Calculated properties

formula; symmetry; theory; result
Y4Pd; I-42d, no. 122; r²SCAN; "ωp 1.49 eV; square root of the mean-square Fermi velocity 1.76 ×10⁵ m/s; ρ·λ 41.9 ×10⁻¹⁶ Ω m²; minimum unscreened plasma frequency 1.12 eV; highest plasma frequency ωp in any direction 1.65 eV; ρλ along the most favorable axis 34.8 ×10⁻¹⁶ Ω m²"
ZrRu2IrB; P4/mmm; r²SCAN; "volume-normalised absorption cross-section of a small spherical particle in water over 400–700 nm 5.0 μm²/μm³; volume-normalised absorption cross-section of a small spherical particle in water over 700–1350 nm 4.9 μm²/μm³"